formula & case & method & remark & lattice constant a [Å] & lattice constant c [Å] \\
\hline
AlN (wurtzite), B content 4.17% of cation sites & (0001) thin film under +2% biaxial strain, one quasirandom Al$_{46}$B$_2$N$_{48}$ supercell & r2SCAN+rVV10 & not checked against measurements & 3.144 & 4.881 \\